DFT results

Formula  Case  Theory  Remark  Infrared band strength per cell for out-of-plane polarisation [km/mol]
bare ruthenium (0001) substrate  band of the Ru-S stretch of S bonded to C and three Ru (mixed with the skeletal bend at Ru bonded to 9 Ru and S; skeletal bend at S bonded to C and three Ru; the higher in wavenumber of 2 such; one mode per cell) at the reacting site after the step EtSH → SEt* + H* (EtSH dissociates at a bond to H), 1.0 nm² cell  r2SCAN+rVV10  not checked against measurements; the product may have lower forms  0.0